Computed values

DFT-LDA run on TaSSe (P63mc), on the lattice of ReSSe finished: density of states within about 0.2 eV of the Fermi level = 1.073 states/eV per atom
DFT (PBE) run on cubic Laves phase LaNi₂, (001) in-plane biaxial strain of -4.5% finished: density of states within about 0.2 eV of the Fermi level = 0.578 states/eV per atom, energy relative to the unstrained cell = 28.29 meV/atom, mean in-plane stress, positive in tension = -6.681 GPa